Task: estimate the DD-PBE0 on r²SCAN geometries result for an extra Co atom in amorphous Si2N2O (charge -1, Fermi level at mid-gap, mean over cells' lowest sites) (remark: not checked against measurements; a learned potential made the glass; the guest binds to a flaw of the glass in some cells; the glass settled further in some cells; this method may prefer other sites).
Answer: formation energy with μ_Co set to the energy of an isolated Co atom -0.64 eV

Task: estimate the GGA-PBEsol result for the band of the rock of SiH3 bonded to O (2 modes per cell) at the reacting site after the step Hf-O-H* + SiH3(NiPr2) → Hf-O-SiH3* + HNiPr2 (earlier: HfCl4 binds at O-H and loses Cl as HCl, then H2O replaces the grafted group's Cl with OH, releasing HCl (three times)) on α-cristobalite SiO$_{2}$(101) surface with 4.9 single silanol groups per nm² (cell area 1.6 nm²) (remark: not checked against measurements; the product may have lower forms).
Answer: I$_{IR}$ per cell (E ⊥ surface) 13 km/mol

Q: What does HSE give for a Ge-on-W substitution (GeW) in 2H-WS$_{2}$ (space group P6$_{3}$/mmc)?
A: The shortest Ge–S separation, defect charge 0 is 2.40 Å, the Ge off-site displacement, q = 0 is 0.03 Å, the shortest Ge–S separation, defect charge -1 is 2.38 Å, the Ge off-site displacement, q = -1 is 0.08 Å, the shortest Ge–S separation, defect charge -2 is 2.38 Å and the Ge off-site displacement, q = -2 is 0.04 Å.

Task: estimate the dielectric-dependent range-separated hybrid r²SCAN result for the H adatom defect in free-standing monolayer InSe (remark: the same atoms are lower as another defect; such values missed their lab check).
Answer: ε(0/+) − E$_{v}$ 2.21 eV, E$_{c}$ − ε(0/+) 0.97 eV, ε(+1/0) − E$_{vac}$ -4.74 eV, ε(-/0) − E$_{v}$ 2.31 eV, E$_{c}$ − ε(-/0) 0.87 eV and ε(0/-1) − E$_{vac}$ -4.64 eV

Task: estimate the RPBE//r²SCAN+rVV10 result for the reaction Hf* + 4 F* + CH4(g) → HfF3(CH3)(g) + HF(g) at the added Hf atom (originally bonded to 6 F) on HfF4(100) with one added HfF4 unit (1.52 nm² cell) (remark: r2SCAN+rVV10 missed its lab check on which materials etch).
Answer: overall reaction energy per removed atom 2.08 eV

Q: What does HSE give for Ca$_{5}$Si$_{3}$ (space group I4/mcm) (crystal structure from r2SCAN) (remark: the structure isn't fully relaxed; its Fermi surface is small, so slight doping could change this greatly)?
A: The ballistic-limit conductance per cross-sectional area, current crossing the (001) plane is 0.0385 ×10¹⁵ S/m², the ballistic-limit conductance per cross-sectional area, current crossing the (100) plane is 0.0337 ×10¹⁵ S/m², the ballistic-limit conductance per cross-sectional area, current crossing the (110) plane is 0.0342 ×10¹⁵ S/m², the ballistic-limit conductance per cross-sectional area, current crossing the (101) plane is 0.0351 ×10¹⁵ S/m² and the ballistic-limit conductance per cross-sectional area, current crossing the (111) plane is 0.0348 ×10¹⁵ S/m².

Q: What does rev-vdW-DF2 give for the surface reaction H$_{2}$O(ads) + Cl(ads) → HCl(ads) + OH(ads) on Mo(111) (remark: this method missed its lab check; freeing the products takes more than this barrier; a lower minimum lies just before the saddle; only an estimate, as no saddle converged; a reactant or product has no intact minimum)?
A: The barrier height from the separately adsorbed reactants is 1.46 eV.

Task: estimate the ωB97M-V/SMD//B3LYP-D4 result for the aqueous cleavage of the Ti-O bond of Ti(OH)3-OSi(OH)3 (a cluster model of a silicate of Ti) by HF (3 further explicit waters, etchant at 1 mol/L, a path on which the metal first binds the new group) (remark: this method missed its lab check; includes the metal's uptake of water; the metal may hold too few waters; forms with a further bridge, which can be much lower, were left out).
Answer: reactant complex (RC) electronic energy relative to infinitely separated reactants -58.0 kJ mol⁻¹, electronic energy of the first transition structure (Ti–F formation accompanied by H transfer) measured from the reactants at infinite separation -44.9 kJ mol⁻¹, ΔE$_{elec}$(separated reactants → IM1, bond unbroken, new metal-bound group other than H2O) -110.2 kJ mol⁻¹, electronic energy of the hydrogen-transfer transition state (TS2) referenced to the infinitely separated reactants -65.9 kJ mol⁻¹, relative electronic energy of intermediate 2 with the bond uncleaved and a new ligand other than water at the metal center (separated reactants = 0) -75.5 kJ mol⁻¹ and relative electronic energy of TS3 (Ti-O scission, separated reactants set to zero) -67.0 kJ mol⁻¹

Q: What does rev-vdW-DF2//r²SCAN+rVV10 give for the reaction MoF6 → MoF5* + F* (opening one of the surface's Si-N bonds) on OH/NH-covered β-Si$_{3}$N$_{4}$(0001), with 6.0 OH nm⁻² and 6.0 NH nm⁻² (1.50 nm² supercell) (remark: r2SCAN+rVV10 missed its lab check on barriers; a lower path may exist; includes a surface proton's move; other bonds change too; the slab has a lower form)?
A: The E$_{a}$ from the adsorbed state is 2.71 eV.

Task: estimate the r²SCAN result for a Ga-on-Ti substitution (GaTi) in anatase (TiO$_{2}$).
Answer: unpaired-spin count for q = +3 0.0, unpaired-spin count for q = +2 1, unpaired-spin count for q = +1 0.0 and unpaired-spin count for q = -1 0.0

Q: What does RPBE ΔSCF on r²SCAN+rVV10 geometries give for a C atom (bonded to 3 H and N; one of 8 alike) of intact adsorbed Hf(NMe2)4 on uncovered (0001) face of ruthenium (areal coverage of 0.99 per square nanometer) (remark: not checked against measurements)?
A: The C 1s XPS chemical shift vs. C bonded to 3 H and N in tetrakis(dimethylamido)hafnium vapor with the work function of the adsorbate-free surface added is -0.47 eV.

Task: estimate the RPBE//rev-vdW-DF2 result for Si-terminated HfSi(210) (lattice constants b < c < a) with adsorbed H$_{2}$ (remark: the same calculation in rev-vdW-DF2 missed its lab check).
Answer: ΔE$_{ads}$ (negative for stable adsorption) -0.18 eV